First-principles data

Task: estimate the r2SCAN result for trigonal Co3C2 (space group P-3m1).
Answer: density 6.67 g/cm³, energy above competing phases 41 meV/atom, cohesive energy 5.84 eV/atom and states at Fermi level 0.40 per eV per atom

Task: estimate the r2SCAN result for orthorhombic Fe5Pd (space group Cmme) (remark: the magnetic order is undecided).
Answer: largest atomic moment 3.03 μB, magnetisation 2.16 T, size of the spin polarisation at Fermi level 59 % and lead of parallel spins over the best other order 0.0 meV per magnetic atom

Q: What does r2SCAN give for hexagonal Co2SbTe (space group P-6m2)?
A: The mass that the first step takes up as S is 8.7 %.

Task: estimate the r2SCAN+U result for NaCo2F6 (space group P312).
Answer: density 4.04 g/cm³ and energy above competing phases 59 meV/atom

Q: What does r2SCAN+U give for monoclinic caesium diuranate (Cs2U2O7) (space group C2/m)?
A: The volume is 19.9 Å³ per atom.

Q: What does r2SCAN give for hexagonal V9Os3Ir2B22 (space group P-6m2) (spin polarisation off)?
A: The formation energy is -0.61 eV per atom.

Q: What does r2SCAN give for rhombohedral YbNi3 (space group R-3m) (remark: the magnetic order is undecided)?
A: The net magnetic moment is 0.34 μB per atom.
Experiment gives YbNi3 (R-3m) a saturation moment per atom of 0.5 μB (probably not fully saturated).

Q: What does r2SCAN give for V2CuSn (space group P-1)?
A: The net magnetic moment is 0.00 μB per atom.

Task: estimate the PET-MAD, harmonic, on a structure that the potential relaxed and DFT didn't result for monoclinic Ga4O5 (space group C2/m).
Answer: lowest optical phonon at Γ (negative if imaginary) by a learned potential 84 cm⁻¹, highest phonon at Γ without the LO shift by a learned potential 781 cm⁻¹, lowest phonon among the waves that double the cell (negative if imaginary) by a learned potential 54 cm⁻¹, most imaginary phonon (negative, or 0 if there is none) by a learned potential 0 cm⁻¹, top of the phonon spectrum by a learned potential 782 cm⁻¹ and mean phonon frequency by a learned potential 364 cm⁻¹

Q: What does HSE06 give for YNb3O6 (space group Cm)?
A: The computed band gap is 1.06 eV.

Task: estimate the r2SCAN+rVV10 result for monoclinic YSbSe4 (space group Cm).
Answer: net magnetic moment 0.00 μB per atom

Task: estimate the r2SCAN result for monoclinic magnesium metaborate (MgB2O4) (space group P2_1/c).
Answer: volume 7.9 Å³ per atom

Q: What does r2SCAN give for monoclinic Cu5InO4 (space group P2/c)?
A: The density is 6.74 g/cm³, the energy above competing phases is 101 meV/atom and the cohesive energy is 4.07 eV/atom.

Q: What does r2SCAN+rVV10 give for monoclinic Co2RuSb4 (space group P2_1/c)?
A: The formation energy is -0.10 eV per atom.

Q: What does r2SCAN+U give for monoclinic TiTcO4 (space group P2/c)?
A: The volume is 10.6 Å³ per atom.

Q: What does r2SCAN give for antiperovskite Co3CuN?
A: The shear modulus is 100 GPa and the Young's modulus is 261 GPa.